Simulation summary

Cd6LaSc (P4/mmm) was studied in rMS-RPBEl, where its density of states within about 0.2 eV of the Fermi energy equals 0.378 states/eV per atom.